## a-InZnO (In:Zn = 1:2), In atom (bonded to 6 O at 2.11 to 2.41 Å), defect-free, quenched sample 4
LAK on r2SCAN geometries results
remark: such values missed their lab check, which had only other elements; a learned potential made the glass; the sign means little, as η is near 1
¹¹⁵In C_Q: 185 MHz

## a-InZnO (In:Zn = 2:1), In atom (bonded to 6 O at 2.12 to 2.28 Å), defect-free, quenched sample 7
LAK on r2SCAN geometries results
remark: such values missed their lab check, which had only other elements; a learned potential made the glass
¹¹⁵In C_Q: -166 MHz

## amorphous In-Zn oxide (In:Zn = 5:1), In atom (bonded to 6 O; 2.97 Å from the defect) at an O vacancy (charge +2; the missing O was bonded to 4 In; nearest metals In at 2.0 Å, In at 2.5 Å, In at 2.9 Å, In at 3.0 Å and Zn at 3.2 Å)
HSE06 on r2SCAN geometries results
remark: such values missed their lab check, which had only other elements; a learned potential made the glass; includes a lasting rearrangement of the glass
¹¹⁵In C_Q: -299 MHz

## non-crystalline In–Ga–Zn oxide with [In]:[Ga]:[Zn] = 4:1:1, In atom (neighbours O at 2.09, 2.10, 2.20 and 2.25 Å; H at 1.75 Å; nearest metal In at 3.18 Å; 1.75 Å from the defect) at an O vacancy holding one H (charge -1; as H on metal; the missing O was bonded to 4 In; nearest metals In at 1.6 Å, In at 2.0 Å, In at 2.3 Å, In at 2.7 Å and In at 3.8 Å)
LAK on r2SCAN geometries results
remark: such values missed their lab check, which had only other elements; a learned potential made the glass; it may ionize in a larger cell; metals trap two of the electrons, and in HSE06 such forms are almost never as stable as charge +1
¹¹⁵In C_Q: -341 MHz
quadrupolar asymmetry parameter η_Q: 0.65